DFT results

formula & space group & method & E_form [eV per atom] \\
\hline
EuSi₂ & I4₁/amd & r2SCAN & -0.57 \\
Cs₃TlIn₂Br₆ & C2/m & r2SCAN+rVV10 & -1.37 \\
Ba₂Mg₄AgIn₃ & P4̄m2 & r2SCAN & -0.32 \\
PuSbSe & P4/nmm & r2SCAN+rVV10 & -1.40 \\